GaN(0001), with three F for every four top Ga atoms, after replacing 5.7 N per nm² by 3 F each, 1.05 nm² cell by r²SCAN+rVV10 (remark: a rebuilt layer, which a real surface needn't reach; the polar slab has an unscreened field) => VBM of the upper half of the slab vs. vacuum -8.40 eV, vacuum-referenced CBM projected on the upper half of the slab -5.55 eV
Ge dangling bond back-bonded to three Ge atoms near the GeO2/Ge(001) interface, 0.9 Å into the Ge from interface 1, total charge 0, reaction: Ge-Cl + H2O → Ge-OH + HCl by HSE06 + transition-state theory with a kT/h prefactor (remark: one path at one site in one model; the products have a lower arrangement; not checked against measurements) => zero-point-corrected log10 of the reverse reaction rate in s⁻¹ at 125 °C 10.3, zero-point-corrected log10 of the reverse reaction rate in s⁻¹ at 400 °C 11.6
beta-silicon nitride, hafnium–hafnium defect pair (HfSi–HfSi), charge -1, spin 1/2, about C1 symmetry, nucleus: Hf with 5 N at 1.98 to 2.79 Å, part of the defect and with the most spin, mean of 2 alike by HSE06 hybrid DFT => spin density integrated over the atom's Voronoi cell 0.285 electrons, s contribution to the site's PAW-sphere spin magnetisation 0.003 electrons, PAW-sphere p spin population of the atom 0.009 electrons, N_d↑ − N_d↓ in the atom's PAW sphere 0.192 electrons
HCOO coadsorbed with EtCp on Mo(110) (EtCp preadsorbed at 2.3 nm⁻²), slab area 1.75 × 10⁻¹⁴ cm² per cell by r²SCAN+rVV10//rev-vdW-DF2 (remark: the same calculation in rev-vdW-DF2 missed its lab check on clean surfaces) => formation energy relative to H2O(g), CH4(g) and H2(g) -0.09 eV
silyl-transfer reaction WBr5 + SiH2Cl2 → W(SiHCl2)Br4 + HBr in the gas phase by ωB97M-V//ωB97X-D3(BJ) (remark: not checked against measurements; strong spin-orbit coupling is left out; an atom bridges the metal and another atom in the product) => ΔH of reaction at 298 K 54.7 kJ/mol, Δ_rG(100 °C, 1 bar) 63.4 kJ/mol, Δ_rG(200 °C, 1 bar) 66.0 kJ/mol, Δ_rG(300 °C, 1 bar) 68.6 kJ/mol, Δ_rG(400 °C, 1 bar) 71.1 kJ/mol
IGZO (space group P2/m), vacancy–tungsten defect pair (VGa–WIn), ordered-cation cell, In site, coordination number 6 (O), d_avg = 2.19 Å, M = 0 μB (q = 0), M = 1 μB (q = -1), metastable at q = 0 by HSE06 hybrid DFT (remark: the same atoms are lower as another defect; such values missed their lab check) => Franck–Condon energy E_FC in final charge state 0, from the ground-state geometry of initial charge state -1 1.10 eV, S (q = 0, from the q = -1 geometry) 45, effective harmonic phonon energy of the q = 0 potential energy curve in the 0/-1 configuration coordinate diagram 20 meV, effective harmonic phonon energy of the q = -1 potential energy curve in the 0/-1 configuration coordinate diagram 20 meV, emission FWHM at 0 K for hole capture in charge state -1 0.41 eV
amorphous Si2N2O surface with 1.7 NH2/nm², 3.4 OH/nm² and 3.4 NH/nm², etch step (*NH)(*O)SiF2 + HF(g) → (*NH)SiF3 + *OH (HF breaking the Si-O back bond; once the site has reacted with 1 HF), reacting Si with initial Si–F 1.58, 1.60 Å, Si–O 1.62 Å and Si–N 1.68 Å, 1.62 Å bond cleaved, 1.18 nm² supercell by transition-state theory on RPBE//r²SCAN+rVV10 (remark: r2SCAN+rVV10 missed its lab check on barriers; a higher saddle may lie on the way; its edge-sharing tetrahedra may be unusually reactive; one patch of a glass that a learned potential made; one site of one small amorphous model; the surface is metastable, as it has a lower form) => log10 of the elementary-step rate per free surface site in s⁻¹ from the gas at p = 1 Torr and T = 250 °C -11.6, log10 of the elementary-step rate per free surface site in s⁻¹ from the gas at p = 1 Torr and T = 600 °C -6.2, base-10 logarithm of the first-order rate constant in s⁻¹ for reaction of the adsorbed reactant at 25 °C -22.3, base-10 logarithm of the first-order rate constant in s⁻¹ for reaction of the adsorbed reactant at 250 °C -7.5, base-10 logarithm of the first-order rate constant in s⁻¹ for reaction of the adsorbed reactant at 600 °C 0.5
MoP (space group P-6m2), interstitial N, under 1 bar each of NH3 and H2, if no compound forms by RPBE on rescaled r²SCAN geometries (remark: not checked against measurements) => common logarithm of the equilibrium N-to-host atom ratio in solid solution at 100 °C -45.0, common logarithm of the equilibrium N-to-host atom ratio in solid solution at 400 °C -24.5, common logarithm of the equilibrium N-to-host atom ratio in solid solution at 800 °C -14.8
lone Ni adatom on biaxially stretched single-layer MoS2 (3% tensile strain) by transition-state theory on rev-vdW-DF2 with r²SCAN+rVV10's prefactor (remark: the same calculation in r2SCAN+rVV10 missed its lab check on barriers) => hop frequency per pathway in the easiest direction at 25 °C 1.2 s⁻¹, hop frequency per pathway in the easiest direction at 100 °C 400 s⁻¹, hop frequency per pathway in the easiest direction at 250 °C 310000 s⁻¹, hop frequency per pathway in the easiest direction at 400 °C 1.2e+07 s⁻¹
beta-Ga2O3 (space group C2/m), Al on Ga's site next to Al on Ga's site, charge 0, on the Ga site with 6 O at 1.94 to 2.08 Å, atom: Al with 6 O at 1.88 to 2.01 Å, part of the defect by r²SCAN ΔSCF (remark: such values missed their lab check, which had only other elements) => Al 2p core-level binding energy shift relative to substitutional Al on the Ga site in charge state 0 0.02 eV, initial-state component of the Al 2p XPS chemical shift, referenced to aluminum substituting for gallium in the 0 charge state 0.02 eV, core-hole screening contribution to the Al 2p binding-energy shift with respect to substitutional Al_Ga with charge 0 0.00 eV
gaseous TaCl5(NMe3), name: pentachloro(trimethylamine)tantalum by binary-encounter-Bethe (BEB) theory on G0W0 levels//ωB97X-D3(BJ) (remark: not checked against measurements) => Maxwellian electron-impact ionization rate coefficient at T_e = 2 eV 6.3e-16 m³/s, Maxwellian electron-impact ionization rate coefficient at T_e = 3 eV 6e-15 m³/s, Maxwellian electron-impact ionization rate coefficient at T_e = 5 eV 4.3e-14 m³/s, Maxwellian electron-impact ionization rate coefficient at T_e = 10 eV 2.3e-13 m³/s
OH-terminated α-cristobalite SiO2(101) bearing 4.9 single Si–OH groups per square nanometer, adsorbed product of the step O-SiMe2Cl* + O3 → O-SiMeCl(OOOMe)* (earlier: SiMe2Cl2 binds at O-H and loses Cl as HCl), θ = 0.61 nm⁻² by r²SCAN on r²SCAN+rVV10 geometries (remark: the product may have lower forms) => change in the vacuum energy level from the adsorbate-free to the adsorbate-covered surface -0.19 eV
wurtzite ZnO containing 41.7 at.% calcium relative to total cations, 0 GPa, one Zn28Ca20O48 quasirandom supercell, lowest of the unconstrained ferroelectric switching paths found, 48 formula units by r²SCAN+rVV10 => average volume per cation in the transition-state structure 26.71 Å^3, c/a ratio at the saddle point 1.311, computed band gap (at the transition state) 2.17 eV
Ru at the coincidence interface of Cu(111) with two sheets of 2H-MoS2, A = 1.04 nm² per solute, coincidence lattice of 19:12 surface meshes, azimuthal rotation 6.6°, MoS2 strained by -0.2% and -0.2% by r²SCAN+rVV10 (remark: the same calculation in r2SCAN missed its lab check; an idealized interface, with no sites tried inside the MoS2; includes a transfer of charge that parted faces wouldn't have) => Rice-Wang embrittlement energy per solute atom, signed negative for embrittlers and positive for cohesion enhancers, solute ending up on the MoS2 fracture surface 3.30 eV, change in Griffith work of interfacial separation due to the solute, per unit area, solute on the MoS2 free surface after cleavage 0.51 J/m2
amorphous indium zinc oxide with an atomic In:Zn ratio of 1:1, In atom (bonded to 6 O; 3.67 Å from the defect) at an O vacancy holding two H (charge 0; as two H on metals; the missing O was bonded to 3 In and 1 Zn; nearest metals Zn at 1.9 Å, In at 2.1 Å, In at 2.2 Å, In at 2.8 Å and In at 3.0 Å) by LAK on r²SCAN geometries (remark: such values missed their lab check, which had only other elements; a learned potential made the glass) => ¹¹⁵In C_Q -138 MHz
4-atom Nb nanocluster on adsorbate-free beta-Mo2N(001), most stable horizontal arrangement by GGA-PBEsol => shortest Nb-Nb bond length in the cluster 2.57 Å, shortest distance to a surface N atom 2.02 Å, net atomic charge summed over the cluster, Bader method 1.07 e, net Hirshfeld spin moment of the cluster 0.0 μB, cluster adhesion energy referenced to the unrelaxed gas-phase cluster in its supported shape (positive means bound) 13.71 eV
first intermediate in the aqueous cleavage of the Si-O bond of SiF3-OSn(OH)3 (a cluster model of a silicate of Sn) by H3PO4, 3 further explicit waters, etchant at 1 mol/L, associative path; at this point: adduct by ωB97M-V/SMD//B3LYP-D4 => Wiberg bond index of the Si–O bond to the leaving group 0.78, central Si atomic charge (IAO) 1.99 e, IAO atomic charge on the departing O atom -1.05 e
bare (111)-oriented silver surface, ordered monolayer of the thiol C11H24OS (R-SH → RS* + ½ H2, R = 11-hydroxyundecyl) by optB88-vdW on rev-vdW-DF2 geometries (remark: not checked against measurements; without the metal adatoms that real thiolates bind; a small difference, which magnifies errors) => differential reaction energy per molecule from 3.97 to 4.63 molecules/nm² (negative = favorable) -2.3 eV, differential reaction energy per molecule from 4.63 to 5.56 molecules/nm² (negative = favorable) -1.9 eV
Hf0.5Zr0.5O2:Ba (Pca2₁, 6.25% cation-site substitution, 3.12% of O sites vacant for charge balance), coherent with the (111) plane of the polar phase at +2% biaxial strain, in its own most stable orientation, one SQS supercell (Hf15Zr15Ba2O62) by DFT-LDA (remark: not checked against measurements; the polar phase is strongly distorted; the best-oriented polar phase is strongly distorted) => energy above the polar Pca2_1 film 0.0 meV per formula unit
amorphous indium zinc oxide with an atomic In:Zn ratio of 1:2, Zn atom (bonded to 4 O; 3.78 Å from the defect) at two interstitial H from a split H2 (charge 0; as one H on metal and a hydroxyl; the metals nearest to either H are Zn at 1.6 Å, Zn at 2.4 Å, Zn at 2.4 Å, Zn at 2.5 Å and In at 2.6 Å) by r2SCAN meta-GGA (remark: not checked against measurements; a learned potential made the glass; with the core hole its sign may differ) => Zn 1s XPS binding energy shift (initial-state approximation) referenced to the mean of all Zn sites in the defect-free film 0.21 eV, defect-induced initial-state shift in the Zn 1s binding energy of the same atom 0.08 eV
amorphous gallium zinc oxide with an atomic Ga:Zn ratio of 1:2, Zn atom (neighbours O at 1.92, 2.06 and 2.28 Å; H at 1.55 Å; nearest metal Zn at 3.26 Å; 1.55 Å from the defect) at interstitial H (charge -1; as H on metal; nearest metals Zn at 1.6 Å, Ga at 2.9 Å, Zn at 3.0 Å, Zn at 3.2 Å and Ga at 3.4 Å) by HSE06 on r²SCAN geometries (remark: such values missed their lab check; a learned potential made the glass; usually not the lowest form at this charge) => ⁶⁷Zn C_Q -38.7 MHz, η_Q 0.63
Si• dangling bond, back-bonded to C, C and O, near the SiO2/3C-SiC(001) interface, 0.7 Å into the 3C-SiC from interface 1 by r2SCAN meta-GGA (remark: one site in one model; one charge is only metastable; the same calculation in HSE06 failed its lab check) => transition level above valence band of 3C-SiC (0/-1) 2.51 eV
Si dangling bond (backed by three C) with added OH near the interface of Al2O3 on 4H-SiC(0001), 0.9 Å into the 4H-SiC from its (0001) silicon-face interface with Al2O3 (interface 1) by HISS (remark: one site in one model; the site was built around H, so may be tight; a lower structure may be missing; its depth differs with its charge; not checked against measurements) => OH binding energy (positive = bound) vs. the free radical, charge state 0 before and after 5.86 eV, binding energy (positive if bound) relative to a free OH radical (Fermi level at the VBM of 4H-SiC) 3.89 eV, binding energy (positive if bound) relative to a free OH radical (Fermi level at mid-gap of 4H-SiC) 5.73 eV, binding energy (positive if bound) relative to a free OH radical (Fermi level at the CBM of 4H-SiC) 5.23 eV
monoclinic HfO2 (space group P21/c), F on O's site next to Si on Hf's site, charge 0, spin 1/2, on the O site with 3 Hf at a mean 2.08 Å, about C1 symmetry, nucleus: O with 1 Si at 1.72 Å and 3 Hf at 2.19 to 2.37 Å, 1.72 Å from the atom with the most spin by HSE06 hybrid DFT => PAW-sphere p spin population of the atom 0.027 electrons